| formula | space group | method | result | lab value |
|---|---|---|---|---|
| Ba2CuHfSe5 | Cmc21 | r²SCAN+rVV10 | Ba 5d partial density of states at the Fermi level per eV per Ba atom 0.052; Cu 3d partial density of states at the Fermi level per eV per Cu atom 0.83; Hf 5d partial density of states at the Fermi level per eV per Hf atom 0.11; Se 4p partial density of states at the Fermi level per eV per Se atom 0.51 | - |
| C14 PrOs$_2$ | - | r²SCAN | resistivity × MFP, worst axis 12.0 ×10⁻¹⁶ Ω m² | - |
| LaMg$_4$Ga$_2$ | P4$_2$/mnm, #136 | r²SCAN | real part of the dielectric function at 633 nm -11; imaginary relative permittivity (2nk) at 633 nm 23 | - |
| MgCo$_3$FeO$_8$ | C2/m, #12 | r²SCAN+U | mean Mg Bader volume 4.8 Å^3; mean Co Bader volume 6.9 Å^3; mean Fe Bader volume 7.5 Å^3; mean O Bader volume 12.9 Å^3 | - |
| KPt$_4$Ge$_4$ | I422, #97 | r²SCAN | EFG V$_{zz}$ (K) 2.57 ×10²¹ V/m²; asymmetry parameter of the electric field gradient at K 0.00; absolute value of the nuclear quadrupole coupling constant of potassium 3.74 MHz; position of the highest-frequency peak in the potassium NQR spectrum 1.87 MHz; EFG V$_{zz}$ (Ge) 6.05 ×10²¹ V/m²; asymmetry parameter of the electric field gradient at Ge 0.48 | - |
| La2O2(O2) | Amm2 | r²SCAN shifted to the HSE06 gap | refractive index n$_a$ at 589 nm 2.05; refractive index for 589 nm light polarised parallel to the b-axis 1.99; refractive index n in the crystallographic c direction at λ = 589 nm 1.94 | - |
| BaCu$_2$Si$_3$ | Cmcm, #63 | r²SCAN | incompressibility 81 GPa | - |
| ZrPdAuIn | F-43m | r²SCAN | computed band gap 0.00 eV | - |
| Tl$_3$(SO$_4$)F | P-43m, #215 | r²SCAN | EFG V$_{zz}$ (Tl) -4.28 ×10²¹ V/m²; asymmetry parameter of the electric field gradient at Tl 0.00; EFG V$_{zz}$ (S) 0.00 ×10²¹ V/m²; EFG V$_{zz}$ (O) 13.3 ×10²¹ V/m²; asymmetry parameter of the electric field gradient at O 0.00; absolute value of the nuclear quadrupole coupling constant of oxygen 8.25 MHz | - |
| LaAu2In | P63/mmc | r²SCAN | R(450 nm) 40 %; R(550 nm) 49 %; R(633 nm) 54 %; R(650 nm) 53 % | - |
| SrLaY$_2$Co | P4/mmm, #123 | r²SCAN | volume dependence of the magnetic moment, ∂ln m/∂ln V 3.85; hydrostatic bulk modulus 35.2 GPa | - |
| Ba$_2$In$_2$Bi$_2$P | C2/m, #12 | r²SCAN+rVV10 | computed band gap 0.00 eV | - |
| VRhIrZn | F-43m, #216 | r²SCAN | absolute local spin moment on V including SOC 0.65 μB; absolute local spin moment on Rh including SOC 0.31 μB; net spin magnetic moment including spin–orbit interaction 1.01 μB per formula unit | - |
| Sr$_3$Pt$_2$Ga$_9$ | Immm, #71 | r²SCAN | real part of the dielectric function at 633 nm -3.8; imaginary relative permittivity (2nk) at 633 nm 21 | - |
| Tl2MnF8 | P-1 | r²SCAN+U | atomic volume 14.1 A^3/atom | - |
| Ca2Pt2AlSn3 | Cm | r²SCAN | average net Bader charge per Ca atom 1.38 e; average net Bader charge per Pt atom -2.09 e; average net Bader charge per Al atom 1.48 e; average net Bader charge per Sn atom -0.02 e | - |
| RbK2Au3P2 | R-3m | r²SCAN+SOC | r2SCAN band gap with spin-orbit coupling 1.09 eV | - |
| TiPd6Ag | P4/mmm | r²SCAN | average net Bader charge per Ti atom 1.62 e; average net Bader charge per Pd atom -0.29 e; average net Bader charge per Ag atom 0.13 e | - |
| Zn$_3$TeSe$_2$ | Cc, #9 | r²SCAN+SOC | r2SCAN band gap with spin-orbit coupling 1.61 eV | - |
| T-GdTaO$_4$ | - | HSE06 | computed band gap 6.18 eV | - |
| Zr$_5$Ru$_4$Rh | P4/mmm, #123 | r²SCAN | average net Bader charge per Zr atom 1.55 e; average net Bader charge per Ru atom -1.55 e; average net Bader charge per Rh atom -1.55 e | - |
| BaNiS2 | Cmcm | r²SCAN | EFG V$_{zz}$ (Ba) -10.0 ×10²¹ V/m²; asymmetry parameter of the electric field gradient at Ba 0.70; absolute value of the nuclear quadrupole coupling constant of barium 57.2 MHz; position of the highest-frequency peak in the barium NQR spectrum 30.8 MHz; EFG V$_{zz}$ (Ni) -14.8 ×10²¹ V/m²; asymmetry parameter of the electric field gradient at Ni 0.23 | - |
| Y3Zn2Ga | P-3m1 | r²SCAN | formation enthalpy -0.49 eV atom⁻¹ | - |
| GaBi | Fm-3m, #225 | r²SCAN+rVV10 | Bi 6p-band center vs. E$_F$ (occupied states) -2.97 eV | - |
| FePd$_6$Pt$_5$ | Immm, #71 | r²SCAN | absolute local spin moment on Fe including SOC 3.58 μB; absolute local spin moment on Pd including SOC 0.26 μB; net spin magnetic moment including spin–orbit interaction 6.05 μB per formula unit | - |
| Ba$_2$FeZrO$_6$ | Fm-3m, #225 | r²SCAN+U | G-modulus 68.5 GPa; Young's modulus E 179 GPa; transverse contraction ratio 0.30; density 6.34 g/cm3; hydrostatic bulk modulus 151 GPa; universal anisotropy 1.2 | - |
| YFeAl | Amm2, #38 | r²SCAN | volume magnetization μ$_{0M}$ 0.15 T; spin polarization at the Fermi level 10 % | YFeAl (MgZn2 type, P63/mmc): saturation moment per atom = 0.033 μB |
| Pb$_3$SnBr$_8$ | R-3m, #166 | r²SCAN+SOC | spin-orbit-induced spin splitting in the valence band 0.00 meV; spin-splitting parameter α of the valence band 0.00 eV Å; energy separation of the spin-split conduction bands 0.00 meV; conduction-band spin-splitting coefficient α 0.00 eV Å | - |
| LaCuAgSi$_2$ | I-4m2, #119 | r²SCAN | stiffness matrix element C$_{11}$ 179 GPa; stiffness matrix element C$_{12}$ 57.4 GPa; stiffness matrix element C$_{13}$ 73.6 GPa; stiffness matrix element C$_{33}$ 175 GPa; stiffness matrix element C$_{44}$ 80.0 GPa; stiffness matrix element C$_{66}$ 56.4 GPa | - |
| MgZr$_3$O | Pm-3m, #221 | r²SCAN | stiffness matrix element C$_{11}$ 140 GPa; stiffness matrix element C$_{12}$ 115 GPa; stiffness matrix element C$_{44}$ 37.5 GPa | - |
| HgV2Te4 | C2/m | r²SCAN+rVV10 | closest V–Te contact distance 2.66 Å; closest Hg–Te contact distance 3.06 Å | - |
| AgHf$_4$S$_8$ | F-43m, #216 | r²SCAN | formation enthalpy -1.62 eV atom⁻¹ | - |